compound  space group  case  functional  remark  result
amorphous indium gallium oxide with an atomic In:Ga ratio of 1:5  -  O atom (bonded to 1 In and 2 Ga; 3.13 Å from the defect) at interstitial H (charge +1; as a hydroxyl; nearest metals Ga at 2.5 Å, Ga at 2.6 Å, In at 2.7 Å, Ga at 3.2 Å and Ga at 3.4 Å)  HSE06 on r2SCAN geometries  such values missed their lab check; a learned potential made the glass; includes a lasting rearrangement of the glass  ¹⁷O NMR quadrupolar coupling parameter C_Q 6.72 MHz
Al(C2H5)2(dmap) adsorbed on Al/Cu-terminated θ-CuAl2(101)  -  dmap: 1-dimethylamino-2-propoxide  rev-vdW-DF2  this method missed its lab check on binding energies  adsorption Gibbs free energy ΔG_ads(T, p) at T = 200 °C and p = 10 Pa, harmonic approximation -0.16 eV; adsorption Gibbs free energy ΔG_ads(T, p) at T = 300 °C and p = 10 Pa, harmonic approximation 0.13 eV; adsorption Gibbs free energy ΔG_ads(T, p) at T = 400 °C and p = 10 Pa, harmonic approximation 0.42 eV
Ge  Fd-3m  interstitial Cr at the coherent twin boundary on (111), charge +1, relative to its lowest site in the bulk  r2SCAN (VASP)  not checked against measurements  E_site at d = 0.0 Å from the fault center (next to 6 Ge) -0.071 eV; E_site at d = 0.0 Å from the fault center (next to 2 Ge) 0.236 eV; E_site at d = 2.9 Å from the fault center (next to 4 Ge) -0.033 eV; E_site at d = 3.7 Å from the fault center (next to 4 Ge) -0.013 eV
F-adsorbed Nb(110) (θ = 19.6 F/nm², initially adsorbate-free surface)  -  reaction F(g) → F(surface), surface unit cell of 0.92 nm²  rev-vdW-DF2//r2SCAN+rVV10  r2SCAN+rVV10 missed its lab check; a rebuilt layer, which a real surface needn't reach  mean reaction energy between zero coverage and this coverage -5.51 eV
Zr  P6₃/mmc  vacancy-assisted Pd migration, occupying the Zr lattice site, associated with a missing Zr atom  r2SCAN meta-GGA  not checked against measurements  activation energy for migration within the (001) plane 0.86 eV; upper bound on the migration barrier for three-dimensional diffusion 0.88 eV; energy of the highest solute–vacancy exchange transition state above the lowest-energy solute–vacancy pair 0.86 eV; solute–vacancy binding enthalpy at 0 K (positive when the pair is bound) 0.14 eV
Ni₂Si  Pnma  Geᵢ defect  PBEsol on r2SCAN geometries  not checked against measurements; it pushes an atom of Si off its site  solution energy of Ge relative to bulk Ge 4.07 eV
diamond (C)  -  V_C–Mg_C complex, total magnetic moment 0 μB for q = 0 and 1 μB for q = -1, metastable configuration at q = -1  HISS  may be a broken-symmetry spin state; such values missed their lab check  vertical emission energy for radiative electron capture at charge state 0 3.07 eV; vertical photoionisation energy for electron release from charge state -1 3.49 eV; vertical emission energy for radiative hole capture at charge state -1 2.53 eV; vertical photoionization energy for hole emission from charge state 0 2.95 eV
monoclinic HfO₂  -  Ta_Hf–Ca_Hf complex, charge -2, spin 1/2, about C1 symmetry, nucleus: Hf with 7 O at 2.04 to 2.24 Å, 3.58 Å from the atom with the most spin  r2SCAN on HSE06 geometries  -  net spin within the atom's Voronoi cell 0.004 electrons
4H-SiC  P6₃mc  V_Si–P_Si complex, hexagonal and quasi-cubic Si sites, net spin 3 μB at charge 0 and 2 μB at charge -1, metastable configuration at charge -1  HSE06 hybrid DFT  the spin is unsure  generalised configuration coordinate offset ΔQ between the 0 and -1 charge states 0.69 amu^½ Å; maximum displacement of any atom between the q = 0 and q = -1 geometries 0.07 Å
shorted capacitor of polar (Pca21) Hf0.5Zr0.5O2 (001) on Ti-ended TiN(111) and under Al(111)  -  8 cation planes thick, ordered alloy, rock-salt TiN and fcc Al strained to fit the film, abrupt single-domain model, polarization counted from cubic fluorite  RPBE on r2SCAN+rVV10 geometries  not checked against measurements; the top electrode is strained by up to 6.9%; an electrode reconstructed; such voltages were far off in lab checks, mostly with the wrong sign  internal bias voltage at zero displacement field (top minus bottom electron barrier height) 0.77 V
the aqueous cleavage of the Si-Si bond of SiF3-SiF3 (a cluster model of silicon) by F⁻  -  3 further explicit waters, etchant at 1 mol/L, associative path  ωB97M-V/C-PCM//B3LYP-D4  this method missed its lab check; the change with temperature is unreliable  log10 k (Eyring, per bond, k in s⁻¹, 80 °C, 1 M etchant) 5.9
Pd₂Si  P6̄2m  one C atom captured by the Pd monovacancy, lowest-energy Pd site, C coordinated by 2 Si and 2 Pd, vacancy formation energy included, C from CH₄ releasing H₂, Pd referenced to the pure element  RPBE on rescaled r2SCAN geometries  not checked against measurements  dissolution energy neglecting zero-point vibrations 5.07 eV; E_sol incl. r2SCAN ZPE 4.51 eV
h-BN  -  N_B–C_B complex, at the measured lattice, charge 0, spin 1/2, about C1 symmetry, nucleus: B with 3 N at 1.43 to 1.44 Å, 2.42 Å from the atom with the most spin, the lower in isotropic coupling's size of 2 such  DD-PBE0 on HSE06 geometries  -  isotropic component of the boron-11 hyperfine interaction 14.8 MHz; axial part b of the boron-11 hyperfine tensor (where A∥ = a + 2b) 2.31 MHz; ¹¹B quadrupolar coupling constant C_Q 3.63 MHz; net spin within the atom's Voronoi cell 0.013 electrons
single Ir-for-Al substitution in the terminating Al plane of Al₃Ta(110)  -  -  BEEF-vdW on rescaled rev-vdW-DF2 geometries  the same calculation in rev-vdW-DF2 missed its lab check on pure metals  E_f(Ir_Al) with respect to solid Ir and Al 0.07 eV; energy of the impurity at this site relative to the same kind of site 5.3 Å deep (negative means more stable here) 0.21 eV
amorphous phase of In-Ga-Zn-O with 4:1:1 cation stoichiometry  -  O atom (neighbours Ga at 1.83 Å (which has 4 O), In at 2.08 Å (6 O), In at 2.12 Å (5 O); 2.74 Å from the defect) at interstitial H (charge -1; as H on metal; nearest metals Zn at 1.6 Å, In at 2.4 Å, Ga at 2.9 Å, In at 3.0 Å and In at 3.0 Å)  LAK ΔSCF on r2SCAN geometries  not checked against measurements; a learned potential made the glass; usually not the lowest form at this charge; without the cell's charged background, about 0.2 eV higher per unit of positive charge  O 1s core-level shift (CLS) from the mean O binding energy in the pristine film -0.13 eV
amorphous indium zinc oxide with an atomic In:Zn ratio of 1:1  -  O atom (bonded to 3 In at 2.12 to 2.16 Å), defect-free, melt-quenched sample 7  r2SCAN meta-GGA  such values missed their lab check; a learned potential made the glass  ¹⁷O NMR quadrupolar coupling parameter C_Q 4.61 MHz; asymmetry parameter η of the electric field gradient tensor 0.32
a Ge dangling bond (backed by two Ge and one O) near the interface of HfO2 on Ge(001)  -  0.4 Å into the Ge from interface 2, the lower (001) face of Ge against HfO2, total charge 0, reaction: Ge-H → H in one of that atom's back bonds  RPBE  one path at one site in one model; not checked against measurements  E_a,fwd 1.23 eV; activation energy of the reverse reaction 0.53 eV; reaction energy, ΔE 0.70 eV
amorphous phase of In-Ga-Zn-O with 1:1:4 cation stoichiometry  -  Zn atom (bonded to 5 O; 3.86 Å from the defect) at an O vacancy holding one H (charge +1; as H on metal; the missing O was bonded to 2 In and 2 Zn; nearest metals In at 1.9 Å, Zn at 2.0 Å, Zn at 2.2 Å, In at 3.0 Å and Ga at 3.0 Å)  HSE06 on r2SCAN geometries  such values missed their lab check; a learned potential made the glass  QCC C_Q for Zn-67 -31.3 MHz
gaseous Se(NH2)(NEt2)  -  name: amido(diethylamido)selenium  G0W0@ωB97X-D3(BJ)//ωB97X-D3(BJ)  -  binding energy of occupied level 13 counted down from the HOMO, degenerate levels counted once 16.3 eV; binding energy of occupied level 14 counted down from the HOMO, degenerate levels counted once 16.9 eV; binding energy of occupied level 15 counted down from the HOMO, degenerate levels counted once 18.9 eV
aqueous Ti(OH)₂F-OTi(OH)₃ + OH⁻ reaction (Ti–O cleavage, TiO₂ cluster model)  -  3 additional explicit water molecules, 1 M etchant, hydrolysis  r2SCAN-D4/SMD//B3LYP-D4  this method missed its lab check; the change with temperature is unreliable; the metal has fewer neighbors than in many solids, so may react far more easily than its film; the metal may hold too few waters; ωB97M-V's barriers on metals are below measured ones; forms with a further bridge, which can be much lower, were left out  log10 k (Eyring, per bond, k in s⁻¹, 80 °C, 1 M etchant) 8.2
sapphire (Al₂O₃)  -  Tc_Al defect, charge -1, spin 1/2, about C3 symmetry, nucleus: Al with 6 O at 1.81 to 1.99 Å, 3.52 Å from the atom with the most spin, mean of 3 alike  r2SCAN on HSE06 geometries  -  ²⁷Al quadrupolar coupling constant -4.33 MHz; net spin within the atom's Voronoi cell 0.000 electrons
gaseous tert-butanethiol (tBuSH)  -  C atom (bonded to 3 C and S), isolated-molecule calculation  CCSD(T) with a fixed core hole on r2SCAN+rVV10 geometries  -  E_B(C 1s) − E_B(C 1s of C bonded to 4 H in gas-phase CH₄) 0.50 eV
gaseous W(NtBu)2(NMe2)  -  name: bis(tert-butylimido)(dimethylamido)tungsten  G0W0@ωB97X-D3(BJ)//ωB97X-D3(BJ)  not checked against measurements  binding energy of occupied level 7 counted down from the HOMO, degenerate levels counted once 12.0 eV; binding energy of occupied level 8 counted down from the HOMO, degenerate levels counted once 12.3 eV; binding energy of occupied level 9 counted down from the HOMO, degenerate levels counted once 12.7 eV; binding energy of occupied level 10 counted down from the HOMO, degenerate levels counted once 12.9 eV; binding energy of occupied level 11 counted down from the HOMO, degenerate levels counted once 13.3 eV; binding energy of occupied level 12 counted down from the HOMO, degenerate levels counted once 13.7 eV
a 6-atom Pd cluster on bare cubic TaN(100), distorted  -  -  DFT (PBEsol)  a soft, vacancy-free slab, unlike the real crystal; the same calculation in r2SCAN+rVV10 missed its lab check; reactions weren't searched for, so a lower one may exist  energy difference E(surface bonds broken) − E(lowest intact form) -0.51 eV